{"compound": "Rb2NaRhCl6", "space_group": "P-3m1", "method": "r2SCAN+rVV10", "volume [Å³ per atom]": 27}
{"compound": "La3Ni2Au4", "space_group": "C2/m", "method": "r2SCAN meta-GGA", "volume [Å³ per atom]": 23}
{"compound": "Cs3YF7", "space_group": "Cm", "method": "r2SCAN meta-GGA", "volume [Å³ per atom]": 23}
{"compound": "RuPd2In3", "space_group": "P4/mmm", "method": "r2SCAN meta-GGA", "volume [Å³ per atom]": 17}